Calculated properties

At the Quantum ESPRESSO (PBE, equivalent core) level, Br–Si–O–Si–H dimers shows a Si 2p shift of the right atom of 1.07 eV.
At the Quantum ESPRESSO (PBE, equivalent core) level, Br–Si–CH2–Si–F dimers at +2% strain shows a Si 2p shift of the right atom of 1.09 eV.
At the VASP (PBE, initial state) level, the +1% strained Cl-Si(O)-Si-Br surface dimer shows a Si 2p shift of the right atom of 0.44 eV.